{"compound": "SiHCl3* → SiCl3* + H* on Br-precovered, Si-terminated tetragonal WSi2(112) (6.4 Br/nm²)", "system": "simulation cell of 1.24 nm² in the surface plane", "method": "harmonic transition-state theory on RPBE//rev-vdW-DF2", "remark": "the surface itself rearranges; the layer has a lower arrangement that the search missed; the barrier may be too high, as the path starts above the reactants' lowest state; the layer rearranges into a higher form than its reference, and a lower one may exist; may be too fast, as any rise to the separated fragments isn't counted; the reactant is unbound in this method, so this means little", "log10 of the rate constant of the forward reaction in s⁻¹ at 200 °C": -15.1, "log10 of the rate constant of the forward reaction in s⁻¹ at 300 °C": -10.4, "log10 of the rate constant of the forward reaction in s⁻¹ at 400 °C": -7.1}
{"compound": "dissociation of adsorbed MoOCl3 into adsorbed MoCl3 and O on O-precovered Mo(110) (10.7 O atoms per nm²)", "system": "simulation cell of 1.12 nm² in the surface plane", "method": "harmonic transition-state theory on rev-vdW-DF2", "remark": "this method missed its lab check on clean surfaces' barriers; the layer rearranges into a higher form than its reference, and a lower one may exist; an adsorbed state may be short-lived; it may split as it lands; a ligand has nearly left the adsorbed molecule; the layer has a lower arrangement that the search missed; the barrier may be far too high, as the path may not begin at the reactant's lowest pose; only an estimate, as no saddle converged; may be too fast, as any rise to the separated fragments isn't counted", "log10 of the rate constant of the forward reaction in s⁻¹ at 200 °C": -5.8, "log10 of the rate constant of the forward reaction in s⁻¹ at 300 °C": -2.6, "log10 of the rate constant of the forward reaction in s⁻¹ at 400 °C": -0.3}
{"compound": "c-[CCHCH2CHCHCHCHCH]* + O* → c-[CCCH2CHCHCHCHCH]* + OH* on Rh(100)", "method": "harmonic transition-state theory on rev-vdW-DF2", "remark": "this method missed its lab check on barriers", "log10(kf/s⁻¹) at 200 °C, per site at unit coverages": 1.6, "log10(kf/s⁻¹) at 300 °C, per site at unit coverages": 3.5, "log10(kf/s⁻¹) at 400 °C, per site at unit coverages": 4.8, "log10(k_rev/s⁻¹) at 300 °C, per site at unit coverages": 2.1}
{"compound": "cyclo[CH2CH2CH2CH2CH2]* splitting into cyclo[CH2CH2CH2CH2CH]* and H* on Si-terminated HfSi(210) (lattice axes b < c < a)", "method": "harmonic transition-state theory on RPBE//rev-vdW-DF2", "log10 of the rate constant of the forward reaction in s⁻¹ at 200 °C": -0.9, "log10 of the rate constant of the forward reaction in s⁻¹ at 300 °C": 1.3, "log10 of the rate constant of the forward reaction in s⁻¹ at 400 °C": 2.9, "log10(k_rev/s⁻¹) at 300 °C, per site at unit coverages": 9.8, "log10 of the reaction probability per gas-surface collision at 300 °C": -16.1}
{"compound": "reaction Ru(Me-amd)2(CO)2* → Ru(Me-amd)2(CO)* + CO* on Ru(10-15) precovered with 11.8 H per nm²", "system": "1.69 nm² cell, Me-amd: N,N'-dimethylacetamidinate", "method": "harmonic transition-state theory on r²SCAN+rVV10//rev-vdW-DF2", "remark": "the same calculation in rev-vdW-DF2 missed its lab check on clean surfaces' barriers; an adsorbed state may be short-lived; DFT didn't follow the whole path; may be too fast, as any rise to the separated fragments isn't counted", "log10 of the rate constant of the forward reaction in s⁻¹ at 200 °C": 7.3, "log10 of the rate constant of the forward reaction in s⁻¹ at 300 °C": 8.3, "log10 of the rate constant of the forward reaction in s⁻¹ at 400 °C": 9.0}
{"compound": "decomposition of surface-bound Al(C2H5)3Cl to surface-bound Al(C2H5)2Cl and C2H5 on aluminum-terminated Ni2Al3(10-11)", "method": "harmonic transition-state theory on rev-vdW-DF2", "remark": "this method missed its lab check on barriers", "log10 of the rate constant of the forward reaction in s⁻¹ at 200 °C": 9.1, "log10 of the rate constant of the forward reaction in s⁻¹ at 300 °C": 9.8, "log10 of the rate constant of the forward reaction in s⁻¹ at 400 °C": 10.3, "log10(k_rev/s⁻¹) at 300 °C, per site at unit coverages": 2.5}
{"compound": "the reaction Ir(MeCp)(cod)* + O* → Ir(cyclo[C(CH2)CHCHCHCH])(cod)* + OH* on Ir(111) precovered with 7.4 O per nm²", "system": "1.61 nm² cell, cod: 1,5-cyclooctadiene", "method": "harmonic transition-state theory on optB88-vdW//rev-vdW-DF2", "remark": "the same calculation in rev-vdW-DF2 missed its lab check on clean surfaces' barriers; includes a transfer of charge that depends on the cell, and is probably overstated; the barrier may be too high, as the path starts above the reactants' lowest state; may be too fast, as any rise to the separated fragments isn't counted", "log10(kf/s⁻¹) at 200 °C, per site at unit coverages": 2.7, "log10(kf/s⁻¹) at 300 °C, per site at unit coverages": 4.4, "log10(kf/s⁻¹) at 400 °C, per site at unit coverages": 5.7}
{"compound": "surface reaction SiH3CH3* → SiH2CH3* + H* on silicon-terminated tetragonal MoSi2(112) precovered with 6.5 CH3/nm²", "system": "simulation cell of 1.24 nm² in the surface plane", "method": "harmonic transition-state theory on r²SCAN+rVV10//rev-vdW-DF2", "remark": "the same calculation in rev-vdW-DF2 missed its lab check on clean surfaces' barriers; the surface itself rearranges; the layer rearranges into a lower form than its reference; the layer has a lower arrangement that the search missed; the barrier may be far too high, as the path may not begin at the reactant's lowest pose; counts from the reactant's rearranged layer; the top may be too high, as its layer is in a higher form than the reactant's; may include a further rebuilding of the surface; the barrier may be far too high, as the top wasn't joined to the reactant; no saddle, as the path falls straight to the products", "log10 of the rate constant of the forward reaction in s⁻¹ at 200 °C": 3.2, "log10 of the rate constant of the forward reaction in s⁻¹ at 300 °C": 4.5, "log10 of the rate constant of the forward reaction in s⁻¹ at 400 °C": 5.3}
{"compound": "CH2CHNCH(a) → CHCHNCH(a) + H(a) on the Al-terminated (100) face of NiAl", "method": "harmonic transition-state theory on optB88-vdW//rev-vdW-DF2", "remark": "the same calculation in rev-vdW-DF2 missed its lab check on barriers", "log10 of the rate constant of the forward reaction in s⁻¹ at 200 °C": 7.3, "log10 of the rate constant of the forward reaction in s⁻¹ at 300 °C": 8.4, "log10 of the rate constant of the forward reaction in s⁻¹ at 400 °C": 9.1, "log10(k_rev/s⁻¹) at 300 °C, per site at unit coverages": 3.7}
{"compound": "the reaction Co(CH3C(O)CHC(CH2)O)(acac)* → Co(acac)* + CH3C(O)CHC(CH2)O* on Si-terminated CoSi2(111)", "system": "acac: acetylacetonate", "method": "harmonic transition-state theory on r²SCAN+rVV10//rev-vdW-DF2", "remark": "the same calculation in rev-vdW-DF2 missed its lab check on barriers; the saddle has no imaginary mode on a rigid slab; the barrier may be too low, as DFT didn't follow the whole path", "log10 of the rate constant of the forward reaction in s⁻¹ at 200 °C": 10.5, "log10 of the rate constant of the forward reaction in s⁻¹ at 300 °C": 10.8, "log10 of the rate constant of the forward reaction in s⁻¹ at 400 °C": 11.0, "log10(k_rev/s⁻¹) at 300 °C, per site at unit coverages": 4.9}
{"compound": "the reaction Ti(CH3)(NH2)Cp2* → Ti(NH2)Cp2* + CH3* on N/Ti-terminated TiN(100)", "method": "harmonic transition-state theory on r²SCAN+rVV10//rev-vdW-DF2", "remark": "the same calculation in rev-vdW-DF2 missed its lab check on barriers; only an estimate, as no saddle converged", "log10 of the rate constant of the forward reaction in s⁻¹ at 200 °C": 9.9, "log10 of the rate constant of the forward reaction in s⁻¹ at 300 °C": 10.5, "log10 of the rate constant of the forward reaction in s⁻¹ at 400 °C": 10.8, "log10(k_rev/s⁻¹) at 300 °C, per site at unit coverages": 2.1}
{"compound": "reaction Al(N(CH3)2)3* → Al(N(CH3)2)2* + N(CH3)2* on Al-terminated θ-CuAl2(001) precovered with 3.3 (Cp) per nm²", "system": "simulation cell of 1.83 nm² in the surface plane", "method": "harmonic transition-state theory on optB88-vdW//rev-vdW-DF2", "remark": "the same calculation in rev-vdW-DF2 missed its lab check on clean surfaces' barriers; the surface itself rearranges; the layer rearranges into a higher form than its reference, and a lower one may exist; the search may have missed a lower arrangement of the layer; may be too fast, as any rise to the separated fragments isn't counted", "log10 of the rate constant of the forward reaction in s⁻¹ at 200 °C": -5.5, "log10 of the rate constant of the forward reaction in s⁻¹ at 300 °C": -2.7, "log10 of the rate constant of the forward reaction in s⁻¹ at 400 °C": -0.7, "log10(reaction probability per collision from the gas) at 300 °C, site blocking by the layer ignored": -10.0}
{"compound": "reaction Cu(P(CH3)3)(Cp)* + O* → Cu(cyclo[CCHCHCHCH])(P(CH3)3)* + OH* on Cu(111)", "method": "harmonic transition-state theory on RPBE//rev-vdW-DF2", "log10(kf/s⁻¹) at 200 °C, per site at unit coverages": 5.6, "log10(kf/s⁻¹) at 300 °C, per site at unit coverages": 6.8, "log10(kf/s⁻¹) at 400 °C, per site at unit coverages": 7.7}
{"compound": "reaction ScCp3* → Sc(cyclo[CCHCHCHCH])Cp2* + H* on Al/Sc-terminated Al3Sc(111) precovered with 2.5 CH3CH(CH2)CH3 per nm²", "system": "simulation cell of 2.03 nm² in the surface plane", "method": "harmonic transition-state theory on r²SCAN+rVV10//rev-vdW-DF2", "remark": "the same calculation in rev-vdW-DF2 missed its lab check on clean surfaces' barriers; may be too fast, as any rise to the separated fragments isn't counted", "log10 of the rate constant of the forward reaction in s⁻¹ at 200 °C": 8.3, "log10 of the rate constant of the forward reaction in s⁻¹ at 300 °C": 9.0, "log10 of the rate constant of the forward reaction in s⁻¹ at 400 °C": 9.5}
{"compound": "the reaction ZrCp2Cl2* → ZrCp2Cl* + Cl* on Si-terminated ZrSi2(021) (axes c < a < b)", "method": "harmonic transition-state theory on rev-vdW-DF2", "remark": "this method missed its lab check on barriers; DFT didn't follow the whole path", "log10 of the rate constant of the forward reaction in s⁻¹ at 200 °C": 9.5, "log10 of the rate constant of the forward reaction in s⁻¹ at 300 °C": 10.0, "log10 of the rate constant of the forward reaction in s⁻¹ at 400 °C": 10.4, "log10(k_rev/s⁻¹) at 300 °C, per site at unit coverages": 6.8, "log10 of the reaction probability per gas-surface collision at 300 °C": 0.0}
{"compound": "the reaction CH3O* → HCHO* + H* on Al/Cu-terminated η2-CuAl(001) (axes b < c < a)", "method": "harmonic transition-state theory on optB88-vdW//rev-vdW-DF2", "remark": "the same calculation in rev-vdW-DF2 missed its lab check on barriers", "log10 of the rate constant of the forward reaction in s⁻¹ at 200 °C": -1.3, "log10 of the rate constant of the forward reaction in s⁻¹ at 300 °C": 1.1, "log10 of the rate constant of the forward reaction in s⁻¹ at 400 °C": 2.8, "log10(k_rev/s⁻¹) at 300 °C, per site at unit coverages": 2.6}